Computed values

r2SCAN on HSE06 geometries predicts that $\mathrm{C_{P}}$–$\mathrm{Cd_{In}}$ in indium(III) phosphide (charge -1, spin 1/2, about C3v symmetry, nucleus: Cd with 3 P at 2.56 Å and 1 C at 2.67 Å, part of the defect, 2.67 Å from the atom with the most spin) has an atomic spin population (Voronoi partitioning) of 0.052 electrons. HSE06 hybrid DFT gives a vacancy of Ge next to interstitial F in diamond-cubic Ge [Fd-3m] (at the measured lattice, charge -1, spin 1, about Cs symmetry, nucleus: F with 1 Ge at 1.81 Å, part of the defect, 2.73 Å from the atom with the most spin) (remark: the ground state is unsure; probably depends on the cell's size) an atomic spin population (Voronoi partitioning) of 0.055 electrons, a N$_s$↑ − N$_s$↓ in the atom's PAW sphere of 0.001 electrons and an atomic p spin population ρ$_p$ (PAW sphere) of 0.021 electrons. r2SCAN on HSE06 geometries gives $\mathrm{O_{P}}$–$\mathrm{V_{Ga}}$ in gallium(III) phosphide (charge 0, spin 1, about C3v symmetry, nucleus: Ga with 4 P at 2.36 to 2.39 Å, 2.36 Å from the atom with the most spin, mean of 6 alike) an atomic spin population (Voronoi partitioning) of 0.018 electrons. HSE06 hybrid DFT gives $\mathrm{In_{Ga}}$–$\mathrm{Zn_{Ga}}$ in monoclinic gallia (charge 0, spin 1/2, on the Ga site with 4 O at a mean 1.84 Å and the Ga site with 6 O at a mean 2.00 Å, about Cs symmetry, nucleus: Ga with 4 O at 1.83 to 1.87 Å, 4.44 Å from the atom with the most spin, mean of 2 alike) an atomic spin population (Voronoi partitioning) of 0.000 electrons, an atomic p spin population ρ$_p$ (PAW sphere) of 0.001 electrons and a d-orbital spin population in the atom's PAW sphere of 0.001 electrons. DD-PBE0 on HSE06 geometries predicts that $\mathrm{Mg_{Si}}$–$\mathrm{Si_{C}}$ in 4H-carborundum (4H polytype, charge +3, spin 1/2, on the quasi-cubic site of C and the quasi-cubic site of Si, about Cs symmetry, nucleus: Mg with 3 C at 2.15 to 2.52 Å and 3 Si at 2.37 to 2.39 Å, part of the defect, 2.37 Å from the atom with the most spin) has an atomic spin population (Voronoi partitioning) of 0.132 electrons. PBEsol on HSE06 geometries predicts that N on O's site next to Si on La's site in hexagonal La2O3 [P-3m1] (charge +3, spin 1/2, on the O site with 4 La at a mean 2.39 Å, about C1 symmetry, nucleus: Si with 3 O at 1.63 to 1.64 Å and 1 N at 1.82 Å, part of the defect, 1.82 Å from the atom with the most spin) has an atomic spin population (Voronoi partitioning) of 0.008 electrons. HSE06 hybrid DFT gives $\mathrm{Nb_{Hf}}$–$\mathrm{V_{O}}$ in m-hafnium dioxide (charge -1, spin 1, on the O site with 4 Hf at a mean 2.20 Å, about C1 symmetry, nucleus: Nb with 6 O at 2.12 to 2.26 Å, part of the defect and with the most spin) an atomic spin population (Voronoi partitioning) of 1.491 electrons, a N$_s$↑ − N$_s$↓ in the atom's PAW sphere of 0.012 electrons, an atomic p spin population ρ$_p$ (PAW sphere) of 0.015 electrons and a d-orbital spin population in the atom's PAW sphere of 1.341 electrons. PBEsol on HSE06 geometries gives $\mathrm{As_{N}}$–$\mathrm{Sc_{Ga}}$ in gallium(III) nitride (charge +2, spin 1, about Cs symmetry, nucleus: Sc with 4 N at 2.04 to 2.26 Å, 1 As at 2.52 Å and 3 Ga at 2.73 Å, part of the defect, 2.52 Å from the atom with the most spin) an atomic spin population (Voronoi partitioning) of 0.010 electrons. r2SCAN on HSE06 geometries gives $\mathrm{Ge_{Si}}$–$\mathrm{Ge_{Si}}$ in β-trisilicon tetranitride (charge -1, spin 1/2, about C1 symmetry, nucleus: Si with 4 N at 1.70 to 1.75 Å, 3.15 Å from the atom with the most spin) (remark: this charge is never the stable one) an atomic spin population (Voronoi partitioning) of 0.008 electrons. HSE06 hybrid DFT gives a $\mathrm{Au_{Sn}}$ center in tetragonal rutile stannic oxide (charge -1, spin 1, about D2h symmetry, nucleus: Sn with 6 O at 2.02 to 2.08 Å, 3.73 Å from the atom with the most spin, mean of 4 alike) (remark: the ground state is unsure) an atomic spin population (Voronoi partitioning) of 0.003 electrons, a N$_s$↑ − N$_s$↓ in the atom's PAW sphere of 0.002 electrons, an atomic p spin population ρ$_p$ (PAW sphere) of 0.002 electrons, a d-orbital spin population in the atom's PAW sphere of 0.002 electrons and a f-orbital spin population in the atom's PAW sphere of 0.001 electrons. r2SCAN on HSE06 geometries gives $\mathrm{Sn_{Ge}}$–$\mathrm{V_{Si}}$ in zincblende Si$_{0.5}$Ge$_{0.5}$ (an ordered alloy, charge 0, spin 1, about C3v symmetry, nucleus: Ge with 4 Si at 2.39 to 2.41 Å, 4.01 Å from the atom with the most spin, mean of 6 alike) (remark: the ground state is unsure; probably depends on the cell's size) an atomic spin population (Voronoi partitioning) of 0.028 electrons. HSE06 hybrid DFT predicts that $\mathrm{Zr_{Si}}$–$\mathrm{K_{i}}$ in alpha-quartz silicon dioxide [P3$_2$21] (charge 0, spin 1/2, about C1 symmetry, nucleus: Si with 4 O at 1.58 to 1.63 Å, 3.23 Å from the atom with the most spin) (remark: this charge is never the stable one) has an atomic spin population (Voronoi partitioning) of 0.004 electrons, a N$_s$↑ − N$_s$↓ in the atom's PAW sphere of 0.001 electrons, an atomic p spin population ρ$_p$ (PAW sphere) of 0.001 electrons and a d-orbital spin population in the atom's PAW sphere of 0.001 electrons. r2SCAN on HSE06 geometries gives a $\mathrm{Ag_{Mg}}$ center in magnesia (charge +1, spin 1, about Oh symmetry, nucleus: Mg with 6 O at 2.08 to 2.13 Å, 3.01 Å from the atom with the most spin, mean of 12 alike) an atomic spin population (Voronoi partitioning) of -0.003 electrons. HSE06 hybrid DFT gives $\mathrm{Al_{Y}}$–$\mathrm{V_{O}}$ in bixbyite yttrium(III) oxide (charge +1, spin 1/2, on the Y site with 6 O at a mean 2.28 Å, about C1 symmetry, nucleus: Y with 5 O at 2.21 to 2.37 Å, with the most spin) an atomic spin population (Voronoi partitioning) of 0.236 electrons, a N$_s$↑ − N$_s$↓ in the atom's PAW sphere of 0.017 electrons, an atomic p spin population ρ$_p$ (PAW sphere) of 0.042 electrons, a d-orbital spin population in the atom's PAW sphere of 0.055 electrons and a f-orbital spin population in the atom's PAW sphere of 0.003 electrons. r2SCAN on HSE06 geometries gives Cr on Si's site in Si2N2O [Cmc21] (charge 0, spin 1, about C1 symmetry, nucleus: Si with 1 O at 1.62 Å and 3 N at 1.72 Å, 3.06 Å from the atom with the most spin) an atomic spin population (Voronoi partitioning) of 0.008 electrons. DD-PBE0 on HSE06 geometries predicts that a substitutional vanadium impurity in carbon [Fd$\bar{3}$m] (charge 0, spin 1/2, about D2d symmetry, nucleus: V with 12 C at 1.81 to 2.58 Å, part of the defect and with the most spin) has an atomic spin population (Voronoi partitioning) of 0.892 electrons. r2SCAN on HSE06 geometries predicts that $\mathrm{Ga_{Al}}$–$\mathrm{Hf_{Al}}$ in alpha-aluminium oxide (charge 0, spin 1/2, about C3 symmetry, nucleus: Hf with 6 O at 2.04 to 2.09 Å, part of the defect, 2.67 Å from the atom with the most spin) (remark: this charge is never the stable one) has an atomic spin population (Voronoi partitioning) of 0.213 electrons. PBEsol on HSE06 geometries predicts that $\mathrm{Ga_{Si}}$–$\mathrm{Se_{Si}}$ in elemental silicon (charge 0, spin 1/2, about C3v symmetry, nucleus: Ga with 3 Si at 2.38 Å and 1 Se at 2.63 Å, part of the defect, 4.11 Å from the atom with the most spin) (remark: probably depends on the cell's size) has an atomic spin population (Voronoi partitioning) of 0.025 electrons. HSE06 hybrid DFT predicts that $\mathrm{Al_{Zr}}$–$\mathrm{W_{Hf}}$ in ordered Hf$_{0.5}$Zr$_{0.5}$O$_2$ [Pc] (polar orthorhombic phase, Hf and Zr in alternate (001) planes, charge -2, spin 3/2, about C1 symmetry, nucleus: W with 6 O at 2.08 to 2.24 Å, part of the defect and with the most spin) has an atomic spin population (Voronoi partitioning) of 2.210 electrons, a N$_s$↑ − N$_s$↓ in the atom's PAW sphere of 0.120 electrons, an atomic p spin population ρ$_p$ (PAW sphere) of 0.005 electrons, a d-orbital spin population in the atom's PAW sphere of 2.043 electrons and a f-orbital spin population in the atom's PAW sphere of 0.002 electrons. r2SCAN on HSE06 geometries predicts that a $\mathrm{Co_{Ti}}$ center in antiferrodistortive strontium titanium oxide (charge +1, spin 1, about C1 symmetry, nucleus: Ti with 6 O at 1.84 to 2.11 Å, 3.96 Å from the atom with the most spin) (remark: a lower, rearranged state exists; some of the distortion may be the host's own) has an atomic spin population (Voronoi partitioning) of -0.001 electrons. DD-PBE0 on HSE06 geometries gives $\mathrm{Sc_{Al}}$–$\mathrm{Zr_{Al}}$ in aluminium nitride (charge -1, spin 1, about Cs symmetry, nucleus: Zr with 5 N at 2.09 to 2.71 Å, part of the defect and with the most spin) an atomic spin population (Voronoi partitioning) of 0.841 electrons. r2SCAN on HSE06 geometries predicts that $\mathrm{B_{Si}}$–$\mathrm{Si_{Hf}}$ in hafnon (hafnium orthosilicate) (charge 0, spin 1/2, about C1 symmetry, nucleus: Si with 4 O at 1.57 to 1.67 Å, 3.25 Å from the atom with the most spin) (remark: a lower, rearranged state exists) has an atomic spin population (Voronoi partitioning) of 0.000 electrons. r2SCAN on HSE06 geometries predicts that $\mathrm{Be_{B}}$–$\mathrm{Be_{B}}$ in h-boron nitride [P6$_3$/mmc] (at the measured lattice, charge -1, spin 1/2, about C2 symmetry, nucleus: N with 3 B at 1.43 to 1.47 Å, 2.44 Å from the atom with the most spin, mean of 2 alike) has an atomic spin population (Voronoi partitioning) of 0.035 electrons.